disordered A1 (fcc) phase of Cu0.5Pd0.5 by DFT-r2SCAN -> mean Bader partial charge of Cu 0.18 e, mean Bader partial charge of Pd -0.18 e
disordered A1 (fcc) phase of Cu0.5Au0.5 by DFT-r2SCAN -> mean Bader partial charge of Cu 0.26 e, mean Bader partial charge of Au -0.26 e